First-principles data

the gas-phase dissociative ionization e⁻ + FeCp → Fe⁺ + Cp + 2 e⁻ was studied in ωB97M-V//ωB97X-D3(BJ) (remark: not checked against measurements; a ground state's spin is unsure), where its thermochemical threshold energy at 0 K equals 10.41 eV.

The reaction Ta-O + HF → Ta-F + H-O of one molecule with one Ta-O bond in Ta2O5 with an amorphous structure (at one 1.89 Å bond picked for a low product, with the attacked Ta bonded to 6 O, and the leaving O to 2 Ta at an angle of 151° to the bond, in the product) was studied in r²SCAN+rVV10 (remark: a learned potential made the glass; other bonds change too; the molecule splits at another bond first; the attacked bond doesn't fully break), where its distance from the attacked Ta to the leaving O equals 2.07 Å, its distance from the attacked Ta to the molecule's F equals 2.06 Å, its distance from the molecule's F to the transferred H equals 2.94 Å and its distance from the leaving O to the transferred H equals 1.00 Å.